Calculated properties

| crystal | symmetry | method | remark | magnetic moment [μB per atom] |
|---|---|---|---|---|
| CeTh2C6 | C2/c | r2SCAN | the magnetic order is undecided | 0.06 |